## Ir2Co, (110) film, about 9 Å thick ({100} on the underlying cubic axes), with Ni for the outermost Co
GGA-PBEsol results
work function: 5.5 eV

## Ti2HfSb(010) slab (#63), film thickness 10.0 Å
MS1 results
work function: 3.2 eV

## B3PAsSb (Cm), (010) surface, 5.1 Å film
PBEsol+D3(BJ) results
work function: 5.3 eV

## NbLi2F6(10-11) slab (#162), film thickness 12.5 Å
r2SCAN+rVV10 results
work function: 3.9 eV

## Ni3Cu5In4 (P-3m1), (10-10) surface, 3.7 Å film
r2SCAN+rVV10 results
work function: 4.3 eV

## Co2SrN2(100) slab (#140), film thickness 12.0 Å
GGA-PBEsol results
work function: 3.4 eV

## BiPd2(10-10) slab (#189), film thickness 20.0 Å
HSE results
work function: 4.4 eV

## Hf2Sc3N4(001) slab (#12), film thickness 20.2 Å
r2SCAN+SOC results
work function: 3.7 eV